With r2SCAN molecular dynamics, we obtain for a recoiling O atom in InGaZnO4 (layered, Ga/Zn-ordered structure, axes b < a < c, bonded to 2 Ga and 2 Zn, 182-atom cell at 0 K, kicked about 3° off the line of one of its bonds, towards that neighbour, 3° from pointing at a bonded neighbour, 82° from the c axis, on a line that passes 0.1 Å from the Ga atom 1.9 Å ahead) (remark: may be off, as a trajectory didn't conserve energy well) a maximum displacement of the primary knock-on atom after a recoil of 32.6 eV of 3.17 Å and a maximum displacement of the primary knock-on atom after a recoil of 35.7 eV of 5.05 Å.
Calculations on a struck N lattice atom in hexagonal GaN [P63mc] (wurtzite-type, 192-atom supercell at 0 K, recoil atom 4-fold coordinated by Ga, launched along [-0.79 -0.21 1 -0.34], 40° from head-on with a bonding partner, Ga atom 1.5 Å along the launch line and 1.2 Å off it) with r2SCAN molecular dynamics yield a maximum displacement of the primary knock-on atom after a recoil of 11.9 eV of 1.80 Å, a maximum displacement of the primary knock-on atom after a recoil of 14.3 eV of 2.28 Å, a maximum displacement of the primary knock-on atom after a recoil of 17.2 eV of 3.48 Å, a maximum displacement of the primary knock-on atom after a recoil of 20.6 eV of 3.62 Å, a maximum displacement of the primary knock-on atom after a recoil of 24.8 eV of 3.77 Å and a maximum displacement of the primary knock-on atom after a recoil of 29.7 eV of 4.29 Å.